{"compound": "MnNiAl", "space_group": "No. 74", "method": "r2SCAN", "mass density [g/cm3]": 5.92, "E_coh [eV per atom]": 4.23, "total DOS at the Fermi energy [per eV per atom]": 0.107}
{"compound": "MnFeF6", "space_group": "No. 15", "method": "r2SCAN+U", "largest local moment [Bohr magnetons]": 4.04, "magnetization [T]": 0.00, "energy by which FM order is favored over the best competing order [meV per magnetic atom]": -46}
{"compound": "NaRu3O8", "space_group": "No. 164", "method": "r2SCAN", "atomic volume [Å3/atom]": 12.5}
{"compound": "CuZnCoFeS4", "space_group": "No. 113", "method": "r2SCAN+rVV10", "atomic volume [Å3/atom]": 18.2}
{"compound": "SrNb2O5", "space_group": "No. 160", "method": "r2SCAN", "remark": "the magnetic order is undecided", "largest local moment [Bohr magnetons]": 0.18, "magnetization [T]": 0.03, "modulus of the electron spin polarization P(EF) [%]": 27, "energy by which FM order is favored over the best competing order [meV per magnetic atom]": 0.0}
{"compound": "SiO2", "space_group": "P6222", "system": "(11-20) surface, another cut", "measured": "SiO2 (quartz, P3121): surface energy = 0.76 J/m² (single crystal, (11-20) face, 298 K, double cantilever cleavage)", "method": "r2SCAN", "remark": "may be polar", "surface energy γ [J/m²]": 2.97}
{"compound": "rutile-type PdF2", "method": "UppASD on a fit to orders in HSE06", "antiferromagnetic ordering temperature T_N taken for the spin dynamics [K]": 424, "highest magnon frequency at 300 K [THz]": 15.3, "magnon linewidth at the top of the spin-wave spectrum (300 K) [THz]": 2.9}
{"compound": "Li3CaCuTe3", "space_group": "No. 160", "method": "AFQMC on cohesion (against r2SCAN+rVV10)", "change in cohesive energy on going from DFT to auxiliary-field QMC [eV per atom]": -0.18}
{"compound": "Zn2SnSb2", "space_group": "No. 12", "system": "(110) surface plane", "method": "r2SCAN+rVV10", "surface energy γ [J/m²]": 0.59}
{"compound": "FeCN4H7S", "space_group": "P-1", "method": "HSE06", "calculated Eg^dir [eV]": 2.99}
{"compound": "Fr2Te", "space_group": "No. 225", "method": "r2SCAN", "G [GPa]": 4, "Young's modulus E [GPa]": 10}
{"compound": "TaCoSi2", "space_group": "No. 55", "method": "r2SCAN", "remark": "the magnetic order is undecided", "magnetic moment [μ_B/atom]": 0.06}
{"compound": "Os2HfSi", "space_group": "No. 225", "method": "r2SCAN+rVV10", "atomic volume [Å3/atom]": 14.7}
{"compound": "ScIn3O3", "space_group": "No. 162", "method": "r2SCAN", "magnetic moment [μ_B/atom]": 0.00}
{"compound": "V6IrSi", "space_group": "No. 200", "method": "revTPSS", "magnetic moment [μ_B/atom]": 0.00}
{"compound": "NiGa3O3", "space_group": "No. 150", "method": "r2SCAN", "atomic volume [Å3/atom]": 10.9}